DFT results

| Formula | Space group | Functional | Refractive index at 589 nm (E ⊥ c) | Refractive index at 589 nm for light polarized along c |
|---|---|---|---|---|
| Cs2Rb5O2Br3 | I4/mmm | r²SCAN+rVV10 shifted to the HSE06 gap | 1.69 | 1.83 |